Cd7S2Se2Te3 in R3m by PET-OMat-S+D3(BJ) (machine-learned potential) => C44 10.82 GPa, Voigt-Reuss-Hill Poisson ratio ν_VRH 0.369, v_L (polycrystal) 3.419 km/s, v_t (polycrystal) 1.557 km/s, Debye temperature from elastic constants 168.0 K
TlAgO₂ in R3̄m, no. 166 by SevenNet-l3i5 (machine-learned potential) => C44 8.32 GPa, Voigt-Reuss-Hill Poisson ratio ν_VRH 0.403
Sc₂Sr₂O₅ in P4/mmm, no. 123 by rigid-ion Morse (force field) => C44 34.10 GPa, Voigt-Reuss-Hill Poisson ratio ν_VRH 0.320
GdAgOSe in P4/nmm by SevenNet-l3i5 (machine-learned potential) => C44 18.33 GPa, Voigt-Reuss-Hill Poisson ratio ν_VRH 0.328, v_L (polycrystal) 3.661 km/s, v_t (polycrystal) 1.853 km/s, Debye temperature from elastic constants 232.0 K